Calculated properties

Calculations on a parallel-plate capacitor of wurtzite-type Al₀.₆₇Sc₀.₃₃N(0001) with both Mo(110) plates grounded (8 cation planes thick, ordered alloy with zigzag chains of the rarer cation, bcc Mo strained to fit the film, abrupt single-domain model, with Al in place of the metal of the electrode's first plane at its top interface, polarized toward the top interface, planes counted from the interface that the polarization points away from) with r²SCAN+rVV10 (remark: not checked against measurements; an electrode reconstructed) yield an out-of-plane polar off-centering of cations relative to anions in cation plane 7 of 0.50 Å and an out-of-plane polar off-centering of cations relative to anions in cation plane 8 of 0.55 Å.